DFT results

formula; symmetry; case; theory; remark; result; expt.
reaction Ru(dmbd)(CO)3* → Ru(dmbd)(CO)2* + CO* on Ru(0001) precovered with 0.6 dmbd per nm²; -; 1.59 nm² cell, dmbd: 2,3-dimethylbutadiene; harmonic transition-state theory on r2SCAN+rVV10//rev-vdW-DF2; "the same calculation in rev-vdW-DF2 missed its lab check on clean surfaces' barriers; may be too fast, as any rise to the separated fragments isn't counted"; log10 γ (reaction probability per gas-phase collision with the surface, no blocking by the layer, 300 °C) 0.0; -
N dopant at the O site of amorphous Ga-Zn-O with cation ratio Ga:Zn = 1:2; -; fourfold O site in the pristine host, with Ga at 1.92 Å and Zn at 1.96, 1.99 and 2.09 Å; HSE06; "a learned potential made the glass; not checked against measurements, and a related check on crystals missed; the RPA puts such levels lower in energy; one site in one model"; (1+/1−) defect level below the bottom of the conduction band 1.40 eV; -
h-boron nitride; P63/mmc; O_{N} defect, at the measured lattice, charge 0, spin 1/2, about Cs symmetry, nucleus: N with 3 B at 1.43 to 1.46 Å, 3.88 Å from the atom with the most spin, mean of 2 alike; r2SCAN on HSE06 geometries; -; Voronoi spin population of the atom 0.000 electrons; -
zinc-blende gallium arsenide; F-43m; Cr_{Ga} defect, total spin moment of 3 μB in the 0 charge state and 4 μB in the -1 charge state; r2SCAN; this method missed its lab check; "(0/1−) defect level above the top of the valence band 0.68 eV; (0/1−) defect level below the bottom of the conduction band 0.28 eV"; GaAs (F-43m): defect level above the valence band 780 meV (for Cr, acceptor, hole trap HB1, Cr-related), defect level below the conduction band 0.8 eV (for Cr, deep acceptor, Hall effect and luminescence)
reaction Ir(Me-amd)(CO)2* → Ir(CH3NC(CH3)NCH2)(CO)2* + H* on Ir(111); -; Me-amd: N,N'-dimethylacetamidinate; rev-vdW-DF2; this method puts whole depositions too far uphill; energy change of the surface reaction, each species adsorbed on its own -0.35 eV; -
molybdenum; Im-3m; pure shear stress on the (112) plane in the [11-1] direction; r2SCAN; "not checked against measurements; in r2SCAN an instability sets in before the peak"; critical engineering shear strain at the stress peak 35 %; -
am-Al2O3 with a surface OH concentration of 7.2 per nm²; -; "C atom (bonded to 2 H and 2 C; one of 2 alike) of intact adsorbed BuOH, surface concentration Γ = 0.90 nm⁻²"; HSE06 ΔSCF on r2SCAN+rVV10 geometries; "one small patch, and a learned potential made the glass; the surface is metastable, as it has a lower form"; C 1s BE (vs. E_vac of the adsorbate-free surface, one-point calibration to experiment) 290.41 eV; -
silicon at the [1-10] tilt Σ11 (113) symmetric coincidence-site-lattice grain boundary in FCC Rh; -; one impurity atom per 0.84 nm²; RPBE; only its sign in r2SCAN was checked against measurements; ΔW_sep per solute atom (Rice-Wang), solute at the most stable site of either fracture surface, negative for embrittlement -0.44 eV; -
gas-phase LuCl3 fragmenting into LuCl2 and atomic chlorine; -; -; PBE0-D3(BJ)//ωB97X-D3(BJ); not checked against measurements; bond dissociation energy at 0 K 5.10 eV; -
gas-phase ion-pair formation e⁻ + Al(vinyl)Cl2 → AlCl2⁻ + C2H3⁺ + e⁻; -; -; PBE0-D3(BJ)//ωB97X-D3(BJ); not checked against measurements; thermochemical threshold at 0 K 10.24 eV; -
molybdenum disilicide; I4/mmm; freestanding 1.17-nm-thick (001)-oriented thin film, atomic layers: 9, termination: Si on Mo (both faces), unrelaxed first interlayer spacing: 1.29 Å, temperature: 300 K, current direction: [110]; PBEsol on rescaled r2SCAN geometries; not checked against measurements; "ballistic Landauer conductance per width 3.92 G₀/nm; area-normalized ballistic conductance 0.260 ×10¹⁵ S/m²; (G_bal/A)/(G_bal/A)_bulk 2.14; conductivity relative to bulk at the same constant relaxation time 1.87"; -
CH3N(CH)CH2(ads) → CH3N(CH)CH(ads) + H(ads) on the Ni(111) surface; -; -; RPBE//rev-vdW-DF2; -; E_TS − E_IS, with the adsorbed reactant as initial state 0.59 eV; -
amorphous ternary oxide containing indium and gallium in a mole ratio of 1 to 1; -; O atom (bonded to 1 In and 2 Ga at 1.78 to 2.11 Å), sample 3, generated by quenching, no defect introduced; r2SCAN; "such values missed their lab check; a learned potential made the glass"; "electric quadrupole coupling constant C_Q of the O-17 nucleus 3.90 MHz; η_Q 0.55"; -
N dopant at the O site of amorphous In-Zn-O with cation ratio In:Zn = 1:5; -; on a fourfold-coordinated O site with Zn (1.90, 1.91, 1.92 Å) and In (2.30 Å) neighbors in the pristine host; DD-PBE0; "a learned potential made the glass; not checked against measurements, and a related check on crystals missed; a single hole may be bound too weakly; one site in one model; may include the glass's own relaxation"; effective correlation energy U_eff -0.04 eV; -
W(110)–amorphous Al2O3–W(110) junction with O added at an areal density of 6.2 nm⁻²; -; "W atom (bonded to 1 O at 2.27 Å, 8 W at 2.60 to 3.40 Å and 1 Al at 2.73 Å; in the electrode's outer plane) in a stack"; PBEsol ΔSCF on r2SCAN geometries; "atoms' shifts narrowly missed their lab check; one small model of the interface; the stack has a lower, rebuilt form"; "W 4f7/2 BE (vs. E_F, calibrated to one measured line) 30.99 eV; ΔE_B(W 4f) relative to the mean line inside the electrode -0.17 eV; tungsten 4f binding energy shift excluding final-state screening, measured from the average line inside the electrode -0.09 eV; final-state component of the W 4f CLS (vs. mean line in the electrode interior) -0.08 eV"; -
CoCl(ads) + H(ads) → Co(ads) + HCl(ads) on Si-terminated CoSi2(111); -; -; rev-vdW-DF2; this method puts whole depositions too far uphill; energy change of the surface reaction, each species adsorbed on its own 1.06 eV; -
Cl substituting for Al at the Σ5 (210)[001] symmetric tilt grain boundary in L12 Al3Sc; -; solute coverage 0.89 atoms/nm²; r2SCAN; not checked against measurements; segregation energy at the most favourable site relative to the corresponding bulk Al3Sc site, negative if bound -1.52 eV; -
hexagonal rhodium monoboride; -; (11-20)-oriented single crystal, current direction [0001], completely diffuse boundary scattering at the surfaces; r2SCAN + a Boltzmann size-effect model; "not checked against measurements; its bulk resistivity comes from a calculation that missed its lab check"; "resistivity of a 5 nm wide square wire at 295 K 23.9 μΩ·cm; resistivity of a 10 nm wide square wire at 295 K 15.1 μΩ·cm; resistivity of a 20 nm wide square wire at 295 K 10.4 μΩ·cm"; -
gaseous AlMe(NCO); -; name: (isocyanato)(methyl)aluminium; PBE0-D3(BJ)//ωB97X-D3(BJ); not checked against measurements; "vertical ionization potential 7.80 eV; adiabatic IP 6.91 eV; EA_v 1.07 eV; adiabatic electron affinity 1.44 eV; anion VDE 1.79 eV"; -
a free-standing (110) film of 12 cation layers cut from polar orthorhombic (Pca21) Hf0.5Zr0.5O2; -; polar axis c, Hf and Zr in alternate planes, bare; r2SCAN+rVV10; not checked against measurements; "surface energy per unit area (mean of both faces) 1.97 J m⁻²; energy measured from that of the bulk P21/c monoclinic structure 415.9 meV per cation; bulk energy difference ΔE, parent phase minus monoclinic (P21/c) phase 39.3 meV per cation; magnitude of the vacuum potential step across the slab 0.01 eV"; -
gaseous GeCl3(NiPr2)⁻; -; doublet, anion of: trichloro(diisopropylamino)germane; ωB97X-D3(BJ); -; "Hirshfeld charge of the germanium atom 0.29 e; lowest Cl Hirshfeld atomic charge -0.36 e; max. Hirshfeld charge on one Cl atom -0.26 e; Hirshfeld charge on the diisopropylamido ligand -0.34 e; Hirshfeld spin population on the Ge atom 0.43; lowest integrated spin density on a single Cl atom (Hirshfeld partitioning) 0.07"; -
single Ca adatom on a free-standing pristine 1H-TaS2 monolayer; -; -; r2SCAN+rVV10 on rev-vdW-DF2 geometries; "not checked against measurements; noisy, as this method makes the sheet falsely magnetic"; cross-layer diffusion barrier starting at the landing site 5.49 eV; -
silicon vacancy at the yttrium-terminated (010) face of YSi in the CrB structure; -; ideal surface with the energetically preferred termination; r2SCAN + transition-state theory with r2SCAN vibrations; "this method missed its lab check on pure metals' adatoms; uses lower magnetic states in which it wasn't relaxed; this ideal face wouldn't be stable in equilibrium"; "log10 of the defect diffusion coefficient along [001] in cm²/s at 300 °C -24.4; base-10 logarithm of the surface mass-transport coefficient δD in cm³ s⁻¹ in the [001] direction at 100 °C, stoichiometric material -66.3; base-10 logarithm of the surface mass-transport coefficient δD in cm³ s⁻¹ in the [001] direction at 300 °C, stoichiometric material -46.0; base-10 logarithm of the surface mass-transport coefficient δD in cm³ s⁻¹ in the [001] direction at 400 °C, stoichiometric material -40.4"; -
monoclinic hafnium oxide; P21/c; C_{O}–N_{O} center, defect charge 0, S = 1/2, O positions (4 × Hf, d_avg = 2.20 Å) and (3 × Hf, d_avg = 2.08 Å), ~C1 point symmetry; PBEsol on HSE06 geometries; this charge is never the stable one; "total carbon spin population 0.53 electrons; total hafnium spin population 0.15 electrons; total nitrogen spin population 0.16 electrons; total oxygen spin population 0.16 electrons"; -